First-principles data

DFT (r2SCAN) predicts that MgZr$_4$N$_5$ (I4/m) has a root mean square Fermi velocity of 8.55 10⁵ m/s, a plasma frequency ω$_p$ along a of 4.86 eV, a plasma energy along the b direction of 4.86 eV and a c-axis plasma frequency of 7.19 eV.